Computed values

formula	space group	case	theory	remark	isotropic component of the ⁹¹Zr hyperfine tensor [MHz]
alpha-quartz silicon dioxide	P3_221	Zr(Si)-O(i) complex, charge +1, spin 1/2, about C1 symmetry, nucleus: Zr with 6 O at 1.89 to 2.52 Å, part of the defect, 2.32 Å from the atom with the most spin	PBEsol on HSE06 geometries	the isotropic part is numerically unsure by about 3 MHz; the isotropic part lacks core polarization	2.23
ordered Hf0.5Zr0.5O2	Pc	Al(Hf)-C(O) complex, polar orthorhombic phase, Hf and Zr in alternate (001) planes, charge 0, spin 1/2, on the O site with 2 Hf and 1 Zr at a mean 2.11 Å, about C1 symmetry, nucleus: Zr with 7 O at 2.03 to 2.78 Å and 1 C at 2.31 Å, 2.31 Å from the atom with the most spin	DD-PBE0 on HSE06 geometries	the isotropic part is numerically unsure by about 3 MHz; the isotropic part lacks core polarization	13.0
zircon (ZrSiO4)	-	Al(Si)-V(O) complex, charge +2, spin 1/2, about C1 symmetry, nucleus: Zr with 8 O at 2.11 to 2.31 Å, 2.18 Å from the atom with the most spin	DD-PBE0 on HSE06 geometries	the isotropic part is numerically unsure by about 3 MHz; the isotropic part lacks core polarization	10.6
monoclinic zirconium oxide	-	Ir(Zr), charge +2, spin 3/2, about C1 symmetry, nucleus: Zr with 7 O at 2.03 to 2.42 Å, 3.4 Å from the atom with the most spin	DD-PBE0 on HSE06 geometries	hardly checked against measurements for such a metal; the isotropic part is numerically unsure by about 3 MHz; the isotropic part lacks core polarization	-4.57
C-type yttrium(III) oxide	-	Zr(Y)-H(i) complex, charge -1, spin 1/2, on the Y site with 6 O at a mean 2.28 Å, about C1 symmetry, nucleus: Zr with 6 O at 2.15 to 2.26 Å, part of the defect and with the most spin	PBEsol on HSE06 geometries	hardly checked against measurements for such a metal; much of the isotropic part may be the PAW potential's error; the isotropic part is numerically unsure by about 3 MHz; the orbital term is left out, and may be large; the isotropic part lacks core polarization	-70.4
hexagonal La2O3	P-3m1	F on O's site next to Zr on La's site, charge +1, spin 1/2, on the O site with 6 La at a mean 2.73 Å, about C1 symmetry, nucleus: Zr with 5 O at 2.06 to 2.16 Å, part of the defect and with the most spin	hybrid DFT (HSE06)	hardly checked against measurements for such a metal; much of the isotropic part may be the PAW potential's error; the isotropic part is numerically unsure by about 3 MHz; the orbital term is left out, and may be large; the isotropic part lacks core polarization	-50.9
wurtzite AlN	P63mc	Ti on Al's site next to Zr on Al's site, charge 0, spin 1, about Cs symmetry, nucleus: Zr with 5 N at 2.03 to 2.70 Å, part of the defect, 2.81 Å from the atom with the most spin	r²SCAN on HSE06 geometries	hardly checked against measurements for such a metal; the ground state is unsure; much of the isotropic part may be the PAW potential's error; the isotropic part is numerically unsure by about 3 MHz; the orbital term is left out, and may be large; the isotropic part lacks core polarization; in a test radical the isotropic part was over 25% off the all-electron value	6.06
monoclinic hafnium dioxide	-	Y(Hf)-Zr(Hf) complex, charge 0, spin 1/2, about C1 symmetry, nucleus: Zr with 7 O at 1.99 to 2.26 Å, part of the defect, 3.72 Å from the atom with the most spin	hybrid DFT (HSE06)	the isotropic part is numerically unsure by about 3 MHz; the isotropic part lacks core polarization	0.46